First-principles data

Compound	Symmetry	Functional	Remark	Formation enthalpy [eV/atom]
trigonal Mg2SiSe4	P-3m1, trigonal	r²SCAN	-	-1.05
orthorhombic Sr3GeH2	Cmcm, orthorhombic	r²SCAN	-	-0.61
orthorhombic Zr3Nb3N4O6	Amm2, orthorhombic	r²SCAN	-	-2.43
tetragonal Sn3Pb3Se5Te	P4mm, tetragonal	GGA-PBEsol	-	-0.44
cubic Mg4Co8Al3Si (magnesium cobalt aluminum silicide)	Pm-3m, cubic	r²SCAN	-	-0.14
cubic Cs2NaNF6	Fm-3m, cubic	r²SCAN	-	-1.67
tetragonal W3Mo3Ni2 intermetallic	P4mm, tetragonal	HSE	-	0.29
tetragonal CaFeCoC2 (calcium iron cobalt carbide)	I-4m2, tetragonal	PET-OMat-S (machine-learned potential)	-	-0.14
tetragonal V3Al intermetallic	P4/mmm, tetragonal	HSE	-	-0.22
trigonal Co3CuInSn intermetallic	P3m1, trigonal	r2SCAN-L	-	0.19
trigonal In3AlNP3	P3m1, trigonal	LAK	doubtful: it includes the strain energy of another functional's geometry	-0.34
hexagonal SrOs2O6 (strontium osmium oxide)	P63/mcm, hexagonal	r²SCAN	doubtful: two programs disagree under PBEsol	-1.57
NiPt3	P4/nmm	WC	doubtful: it includes the strain energy of another functional's geometry	-0.01
Ti5Cu3	P4/mmm	r²SCAN	-	-0.10
trigonal Ni5AgIn9 intermetallic	P31m, trigonal	GGA-PBEsol	-	-0.16
Ru9Ni	P-6m2	TPSS	doubtful: it includes the strain energy of another functional's geometry	0.03